DFT results

otherwise H-terminated Si(001)-(2×1), reaction SiF4(g) → SiF3* + F* (dissociative adsorption) at neighbouring atoms of two dimers in one row (bare Si and bare Si), 2.36 nm² surface cell / r²SCAN+rVV10 / R(Si-Si) in the transition-state geometry, new bond: 2.57 Å / R(F-Si) in the transition-state geometry, new bond: 2.42 Å / TS bond length of the Si–F bond that is cleaved: 1.66 Å / lower bound on the TS imaginary frequency: 83 cm⁻¹